Calculated properties

DFT-PBEsol run on YScInN3 (Imm2, no. 44), +5.4% shear deformation between [001] and [100] finished: reciprocal of the direction-averaged inverse hole effective mass = 0.624 mₑ, strain-induced change in total energy = 8.246 meV/atom, shear component of the stress tensor = 3.740 GPa